Simulation summary

[r²SCAN] HgSrS2 (space group Pnnm): bulk modulus B = 32 GPa
[r2SCAN+rVV10] Bi3Pr2Ba2 (space group R-3m): bulk modulus B = 21 GPa
[r2SCAN+rVV10] In2Hg5Te8 (space group I-4m2): bulk modulus B = 34 GPa
[r²SCAN] La2BC(1 0 0) surface (space group C2/m): specific surface energy = 0.48 J/m2
[r2SCAN+rVV10] RbAlTe2 (space group I4/mcm): bulk modulus B = 23 GPa
[r²SCAN] calcium ferrite-type CaAl2O4 (space group Pnma): G-modulus = 137 GPa, Young modulus = 337 GPa
[G₀W₀@r2SCAN (with r2SCAN's spin-orbit coupling added)] molybdic anhydride (space group Ama2): calculated direct bandgap Eg,dir (G0W0 with SOC) = 5.13 eV, calculated minimum direct gap minus fundamental gap from G0W0 with spin-orbit coupling = 1.00 eV
[r²SCAN] Mg6Sc15B18F2 (space group P31m): bulk modulus B = 103 GPa
[HSE] Hf15Ca16TeO48 (space group P1): calculated band gap including spin-orbit coupling = 4.11 eV
[r2SCAN+rVV10] GaNbSi22O48 (space group P1): bulk modulus B = 40 GPa
[r²SCAN] GaIn3Ni8N2(0 0 1) surface (space group P21/m), spin polarization neglected: specific surface energy = 1.04 J/m2
[r2SCAN+rVV10] Cu2NS4 (space group Pca21): net magnetization = 0.00 Bohr magnetons per atom
[r2SCAN+rVV10] Zn2Cd7S8Cl2 (space group P-4m2): calculated band-gap energy = 1.83 eV
[r²SCAN] ZnCuPS4(1 1 2) surface (space group I-4): specific surface energy = 0.44 J/m2
[r²SCAN] TaLaSr2O6 (space group P21/c): net magnetization = 0.00 Bohr magnetons per atom
[HSE] SnAg2F6 (space group P-31m): calculated band-gap energy = 3.10 eV